Simulation summary

r²SCAN+rVV10 predicts that CH4 adsorbed on bare α-Al2O3(1-102) (coverage 0.82 per nm², intact) has a d_min(C_ads···Al_surf), nonbonded of 2.71 Å and a largest C-H bond length change upon adsorption of 0.009 Å.